First-principles data

Formula & System & Method & Remark & Result \\
\hline
TiN(111)/o-Hf0.5Zr0.5O2/TiN(111) capacitor with 5.6 excess O atoms/nm² & N atom (bonded to 5 Ti at 1.98 to 2.12 Å; 2.2 Å from the defect's centre; 1.0 Å into the electrode from the electrode's outer plane that the polarization points towards) at a Ti vacancy (2.3 Å into the electrode from the electrode's outer plane that the polarization points towards) in a stack & PBEsol ΔSCF on r2SCAN geometries & atoms' shifts narrowly missed their lab check; one small model of the interface; the oxide has a head-to-head domain wall & N 1s XPS peak position in binding energy (E_F = 0, calibrated to one measured peak) 397.25 eV; ΔE_B(N 1s) relative to the electrode-interior average without the defect 0.02 eV; nitrogen 1s chemical shift excluding final-state screening, referred to the average photoemission line inside the electrode when the defect is not present -0.07 eV; final-state (FS) part of the nitrogen 1s photoemission shift from the average line inside the electrode before the defect is introduced 0.09 eV \\
clean AlN(10-10) slab & surface N atom (bonded to 3 Al, and to Ga of the adsorbate; level with the adsorbate-free surface's top heavy atom) beside intact adsorbed GaEt3, adsorbed at an areal density of 1.08/nm² & PBEsol ΔSCF on r2SCAN+rVV10 geometries & its lab check passed, but had no case like this; at best metastable, as a reacted form is lower & E_B(N 1s) (adsorbate-free surface E_vac = 0, calibrated to one experimental line) 401.28 eV; N 1s chemical shift referenced to the substrate's own N 1s line -0.08 eV \\
clean m-ZrO2(-111) & N atom (bonded to N and O) of intact adsorbed N2O, adsorbed at an areal density of 0.75/nm² & r2SCAN ΔSCF on r2SCAN+rVV10 geometries & its lab check passed, but had no case like this; less sure, as electrons probably drifted into a level that the hole pulls down & E_B(N 1s) (adsorbate-free surface E_vac = 0, calibrated to one experimental line) 411.25 eV \\
adsorbate-free β-Si3N4(0001) & N atom (bonded to C and W) of intact adsorbed W(NtBu)2(NMe2)2, adsorbed at an areal density of 0.67/nm² & HSE06 ΔSCF on r2SCAN+rVV10 geometries & its lab check passed, but had no case like this; the surface is metastable, as it has a lower form; partly dissociated, with a bond stretched by over 18%; less sure, as electrons probably drifted into a level that the hole pulls down & E_B(N 1s) (adsorbate-free surface E_vac = 0, calibrated to one experimental line) 403.42 eV; N 1s chemical shift referenced to the substrate's own N 1s line 0.77 eV \\
clean Mo(110) surface & N atom (in C4H12N2Ti; bonded to 2 C and Ti, and to Mo of the surface) of the adsorbed product of the step Ti(NMe2)3* → Ti(NMe2)2* + NMe2* (earlier: Ti(NMe2)4 dissociates at its bond to NMe2), adsorbed at an areal density of 0.89/nm² & RPBE ΔSCF on r2SCAN+rVV10 geometries & its lab check passed, but had no case like this; the product may have lower forms & BE(N 1s) relative to the Fermi edge with single-line experimental calibration 398.55 eV \\
GaN(10-10), with one NH2 on each top Ga and one H on each top N & surface N atom (bonded to 2 H and Ga, and to Hf of the adsorbate; donating an H bond to N; 0.1 Å above the adsorbate-free surface's top heavy atom) beside the adsorbed product of the step N-H* + Hf(NMe2)4 → N-Hf(NMe2)3* + HNMe2, coverage 1.01 per nm² & PBEsol ΔSCF on r2SCAN+rVV10 geometries & its lab check passed, but had no case like this; the product may have lower forms & E_B(N 1s) (adsorbate-free surface E_vac = 0, calibrated to one experimental line) 402.30 eV; N 1s chemical shift referenced to the substrate's own N 1s line 1.07 eV \\
F-covered α-cristobalite SiO2(101) (F coverage = 4.9 nm⁻²) & N atom (bonded to 2 C and Zr; one of 3 alike) of intact adsorbed Zr(NMe2)4, adsorbed at an areal density of 0.61/nm² & PBEsol ΔSCF on r2SCAN+rVV10 geometries & its lab check passed, but had no case like this; at best metastable, as a reacted form is lower & E_B(N 1s) (adsorbate-free surface E_vac = 0, calibrated to one experimental line) 403.68 eV \\
clean Ir(111) surface & N atom (in C2H6N; bonded to 2 C, and to Ir of the surface) of the adsorbed product of the step Ti(NMe2)3* → Ti(NMe2)2* + NMe2* (earlier: Ti(NMe2)4 dissociates at its bond to NMe2), adsorbed at an areal density of 0.98/nm² & r2SCAN ΔSCF on r2SCAN+rVV10 geometries & its lab check passed, but had no case like this; the product may have lower forms & BE(N 1s) relative to the Fermi edge with single-line experimental calibration 397.35 eV \\
hydroxylated m-HfO2(-111) with terminal and bridging OH coverages of 2.3 and 2.3 nm⁻² & N atom (bonded to 2 C and Sn, and to Hf of the surface; one of 2 alike) of intact adsorbed Sn(NMe2)4, adsorbed at an areal density of 0.76/nm² & r2SCAN ΔSCF on r2SCAN+rVV10 geometries & its lab check passed, but had no case like this; at best metastable, as a reacted form is lower & E_B(N 1s) (adsorbate-free surface E_vac = 0, calibrated to one experimental line) 403.20 eV \\
dimerized Si(100) (2×1) fully covered by NH2/H pairs, one per dimer, with the NH2 groups in line along one side of the row & surface N atom (bonded to 2 H and Si, and to Al of the adsorbate; donating an H bond to N; level with the adsorbate-free surface's top heavy atom) beside intact adsorbed AlMe2(OiPr), adsorbed at an areal density of 0.85/nm² & r2SCAN ΔSCF on r2SCAN+rVV10 geometries & its lab check passed, but had no case like this & E_B(N 1s) (adsorbate-free surface E_vac = 0, calibrated to one experimental line) 403.33 eV \\
bare Ge(100), with buckled dimers (p(2×2)) & N atom (bonded to 3 C, and to Ge of the surface) of intact adsorbed NMe3, coverage 0.78 per nm² & HSE06 ΔSCF on r2SCAN+rVV10 geometries & - & E_B(N 1s) (adsorbate-free surface E_vac = 0, calibrated to one experimental line) 405.63 eV \\
clean Cu(100) surface & N atom (bonded to 2 C and Si, and to Cu of the surface; one of 2 alike) of intact adsorbed SiMe2(NMe2)2, adsorbed at an areal density of 0.99/nm² & PBEsol ΔSCF on r2SCAN+rVV10 geometries & its lab check passed, but had no case like this; the hole is probably overscreened in this small cell & BE(N 1s) relative to the Fermi edge with single-line experimental calibration 399.69 eV \\
TaN–monoclinic HfO2–TaN junction with all three layers (001)-oriented & N atom (bonded to 5 Ta at 2.06 to 2.21 Å; 2.4 Å from the defect's centre; 2.1 Å into the electrode from the electrode's outer plane) at interstitial O (3.4 Å into the electrode from the electrode's outer plane) in a stack & r2SCAN ΔSCF & atoms' shifts narrowly missed their lab check; one small model of the interface; the stack has a lower, rebuilt form; includes a wider rearrangement of the stack & N 1s XPS peak position in binding energy (E_F = 0, calibrated to one measured peak) 397.52 eV; ΔE_B(N 1s) relative to the electrode-interior average without the defect -0.19 eV \\
Ru(0001) surface with a monolayer of hydrogen adsorbed at fcc hollow sites & N atom (bonded to 3 C and Al) of intact adsorbed AlH3(NMe3), adsorbed at an areal density of 0.99/nm² & PBEsol ΔSCF on r2SCAN+rVV10 geometries & its lab check passed, but had no case like this; the hole is probably overscreened in this small cell & BE(N 1s) relative to the Fermi edge with single-line experimental calibration 401.26 eV \\
clean W(110) surface & N atom (bonded to C and N, and to 2 W of the surface) of intact adsorbed benzotriazole, adsorbed at an areal density of 0.88/nm² & r2SCAN ΔSCF on r2SCAN+rVV10 geometries & its lab check passed, but had no case like this & BE(N 1s) relative to the Fermi edge with single-line experimental calibration 399.58 eV \\
bare (10-10) facet of hexagonal wurtzite ZnO & N atom (in C6H18N3Zr; bonded to 2 C and Zr) of the adsorbed product of the step Zr(NMe2)4 → Zr(NMe2)3* + NMe2*, adsorbed at an areal density of 0.75/nm² & HSE06 ΔSCF on r2SCAN+rVV10 geometries & its lab check passed, but had no case like this; the product may have lower forms & E_B(N 1s) (adsorbate-free surface E_vac = 0, calibrated to one experimental line) 403.29 eV \\
chlorinated α-Al2O3(0001), with 5.1 terminal Cl and 5.1 bridging OH per nm² & N atom (in C9H24HfN3; bonded to 2 C and Hf) of the adsorbed product of the step O-H* + Hf(NEtMe)4 → O-Hf(NEtMe)3* + HNEtMe, coverage 0.73 per nm² & r2SCAN ΔSCF on r2SCAN+rVV10 geometries & its lab check passed, but had no case like this; the product may have lower forms & E_B(N 1s) (adsorbate-free surface E_vac = 0, calibrated to one experimental line) 404.82 eV \\
TaN(100) (cubic, clean, distorted) & surface N atom (bonded to 4 Ta, and to B of the adsorbate; 0.2 Å above the adsorbate-free surface's top heavy atom) beside intact adsorbed BCl3, adsorbed at an areal density of 0.65/nm² & r2SCAN ΔSCF on r2SCAN+rVV10 geometries & its lab check passed, but had no case like this; the thin slab distorts; the surface is metastable, as it has a lower form; the slab is probably too thin, so it may be 0.4 eV off; a bond of the surface opens & BE(N 1s) relative to the Fermi edge with single-line experimental calibration 398.20 eV; N 1s chemical shift referenced to the substrate's own N 1s line -0.22 eV; initial-state term of ΔE_B(N 1s) relative to the substrate line -0.66 eV; final-state term of ΔE_B(N 1s) relative to the substrate peak 0.44 eV \\
(100)-oriented Si0.5Ge0.5 in the 2×1 dimer reconstruction with one chemisorbed H at every dimer atom & N atom (bonded to H, and to Si of the surface) of intact adsorbed NH, adsorbed at an areal density of 0.82/nm² & r2SCAN ΔSCF on r2SCAN+rVV10 geometries & one random arrangement of the alloy; at best metastable, as a reacted form is lower; a bond of the surface opens & E_B(N 1s) (adsorbate-free surface E_vac = 0, calibrated to one experimental line) 400.57 eV \\
non-crystalline Al2O3 layer over a non-crystalline InGaZnO4 underlayer & added N atom (bonded to 1 Ga at 1.93 Å, 1 Al at 1.95 Å and 2 In at 2.14 to 2.29 Å; 0.6 Å into the amorphous InGaZnO4 from the interface) at an O vacancy with 2 N in place of 2 O beside it (charge 0; 0.6 Å into the amorphous InGaZnO4 from the interface) in a stack & r2SCAN ΔSCF on HSE06 geometries & atoms' shifts narrowly missed their lab check; one small model of the interface; includes a wider rearrangement of the stack & N 1s BE vs. amorphous InGaZnO4 VBM (calibrated to one measured line) 394.45 eV \\
bare TiN(100) & surface N atom (bonded to 5 Ti, and to Si of the adsorbate; 0.3 Å above the adsorbate-free surface's top heavy atom) beside intact adsorbed SiMeCl3, coverage 0.86 per nm² & RPBE ΔSCF on r2SCAN+rVV10 geometries & its lab check passed, but had no case like this; at best metastable, as a reacted form is lower & BE(N 1s) relative to the Fermi edge with single-line experimental calibration 397.56 eV; N 1s chemical shift referenced to the substrate's own N 1s line 0.35 eV \\
hydroxylated bixbyite Y2O3(111), with 3.1 bridging OH per nm² & N atom (in C6H18N3Ti; bonded to 2 C and Ti, and to Y of the surface; one of 2 alike) of the adsorbed product of the step O-H* + Ti(NMe2)4 → O-Ti(NMe2)3* + HNMe2, coverage 0.52 per nm² & r2SCAN ΔSCF on r2SCAN+rVV10 geometries & its lab check passed, but had no case like this; the product may have lower forms & E_B(N 1s) (adsorbate-free surface E_vac = 0, calibrated to one experimental line) 402.26 eV \\
amorphous Ta2O5 bearing 4.7 OH groups per square nanometer & N atom (in C9H17N2Zr; bonded to 2 C and Zr; one of 2 alike) of the adsorbed product of the step O-H* + ZrCp(NMe2)3 → O-Zr(C5H5)(NMe2)2* + HNMe2, adsorbed at an areal density of 0.79/nm² & PBEsol ΔSCF on r2SCAN+rVV10 geometries & its lab check passed, but had no case like this; one small patch, and a learned potential made the glass; the surface is metastable, as it has a lower form; the product may have lower forms & E_B(N 1s) (adsorbate-free surface E_vac = 0, calibrated to one experimental line) 402.82 eV \\
hydroxylated anatase TiO2(001) at a terminal OH coverage of 4.7 nm⁻² & N atom (in C10H31N5Ta; bonded to H, 2 C and Ta) of reacted Ta(NMe2)5 (turned into C10H31N5Ta (with H from the slab, on O)), adsorbed at an areal density of 0.78/nm² & r2SCAN ΔSCF on r2SCAN+rVV10 geometries & its lab check passed, but had no case like this; the real surface's full reconstruction is left out; other products may be lower & E_B(N 1s) (adsorbate-free surface E_vac = 0, calibrated to one experimental line) 404.93 eV \\